First-principles data

| Formula | Space group | Case | Theory | Offset of occupied surface levels above the VB edge [eV] | Half the trace of the surface stress tensor (tensile positive) [N/m] |
|---|---|---|---|---|---|
| CaLaFe₂O₆ (0 1 0) | Pmn2₁, No. 31 | outermost layer 2 O, subsurface Ca | r2SCAN | 0.19 | -0.1 |